DFT results

[r2SCAN+rVV10] BaSn₃As₃ in R3̄: N(EF) = 0.13 per eV per atom
[HSE06] Rb₃Mn₂Br₄Cl₃ in Immm: theoretical min. direct gap = 5.15 eV
[r2SCAN] Ti₃RhN in Cmcm: N(EF) = 0.40 per eV per atom
[r2SCAN+U+rVV10] K₄NaMn₃Br₁₂ in Im3̄m: μ0M = 0.27 T, P(EF) = 100 %
[r2SCAN] LaCuZnAl₂ in Imm2: width of the hyperbolic region = 0.00 eV, mean interband ε″ (800–2500 nm) = 30
[r2SCAN+rVV10] CsScSe₄ in P4/nbm: hole eff. mass (ab plane) = 0.30 m_e
[r2SCAN+rVV10] PbCr₄Se₈ in R3̄m: theoretical electronic band gap = 0.00 eV
[r2SCAN+rVV10] Rb₂La₂USe₆ in C2/m: mean Bader basin volume V_Bader of Rb = 29.9 Å^3, mean Bader basin volume V_Bader of La = 22.4 Å^3, mean Bader basin volume V_Bader of U = 21.1 Å^3, mean Bader basin volume V_Bader of Se = 40.9 Å^3
[r2SCAN] Y₂Ni₄PdAs₃ in P4̄m2: absorptive part of the interband relative permittivity at 0.5 eV = 67, absorptive part of the interband relative permittivity at 0.75 eV = 36, absorptive part of the interband relative permittivity at 1 eV = 31, absorptive part of the interband relative permittivity at 1.25 eV = 26, absorptive part of the interband relative permittivity at 1.5 eV = 22, absorptive part of the interband relative permittivity at 2 eV = 15
[r2SCAN] Ba₄Ag in Fdd2: ΔEf = -0.10 eV/atom
[HSE06] SrAgSb in P6̄2m: theoretical electronic band gap = 0.00 eV
[r2SCAN] ZrIrPdAl in F4̄3m: volume-normalized absorption cross section of a small nanosphere in water (400–700 nm) = 14 μm²/μm³, volume-normalized absorption cross section of a small nanosphere in water (700–1350 nm) = 8.1 μm²/μm³